formula & space group & system & theory & remark & result \\
\hline
monoclinic HfO$_2$ & - & substitutional Cr impurity at the Hf site, charge 0, spin 1, about C1 symmetry, nucleus: O with 1 Cr at 1.81 Å and 2 Hf at 2.21 to 2.23 Å, 1.81 Å from the atom with the most spin & r²SCAN on HSE06 geometries & in a test radical the isotropic part was over 25% off the all-electron value & Fermi contact hyperfine coupling a$_{iso}$ of ¹⁷O 5.60 MHz; anisotropic ¹⁷O hyperfine coupling constant b (A∥ = a + 2b) -6.39 MHz \\
α-quartz SiO$_2$ & P3$_2$21, trigonal & interstitial Si, charge +1, spin 1/2, about C1 symmetry, nucleus: O with 3 Si at 1.74 to 1.85 Å, 1.85 Å from the atom with the most spin & PBEsol on HSE06 geometries & the state is in doubt & Fermi contact hyperfine coupling a$_{iso}$ of ¹⁷O -33.0 MHz; anisotropic ¹⁷O hyperfine coupling constant b (A∥ = a + 2b) -3.99 MHz; e²qQ/h for ¹⁷O 5.56 MHz; Voronoi atomic spin population ρ 0.033 electrons \\